Calculated properties

Hf (P6_3/mmc), Re impurity
functional: r2SCAN
remark: this method missed its lab check on differences between solutes
Q_vac (equilibrium, from the most stable site): 3.33 eV

Re (P6_3/mmc), Li impurity
functional: optB86b-vdW on r²SCAN geometries
remark: the same calculation in r2SCAN missed its lab check on differences between solutes
Q_vac (equilibrium, from the most stable site): 4.85 eV

Au (Fm-3m), Hf impurity
functional: PBEsol on r²SCAN geometries
remark: the same calculation in r2SCAN missed its lab check on differences between solutes
Q_vac (equilibrium, from the most stable site): 2.13 eV